First-principles data

[PW91] HfVTe4, sheet: average DOS within approximately ±0.2 eV of the Fermi level = 0.505 states/eV per atom, spin polarization P close to the Fermi level = 55.36 %, largest on-site spin moment = 1.384 Bohr magnetons
[PBE] Pb6S3SeTe2 (No. 12), -1.6% uniaxial strain along [100]: V/N = 30 A^3/atom